Simulation summary

tetragonal ZnNdSbO (space group P4/nmm) by r2SCAN meta-GGA => electron density of states mass 0.31 m_e, effective density of conduction states at 300 K 4.4e+18 per cm³, distance to the next conduction band 0.97 eV, hole mass 0.34 m_e, hole density of states mass 2.6 m_e, effective density of valence states at 300 K 1.1e+20 per cm³
monoclinic V2MnMgO6 (space group C2/c) by r2SCAN+U => electron density of states mass 5.6 m_e, effective density of conduction states at 300 K 3.4e+20 per cm³, distance to the next conduction band of its spin 0.00 eV, distance to the conduction bottom of the other spin 0.92 eV, hole mass 2.7 m_e, hole density of states mass 2.4 m_e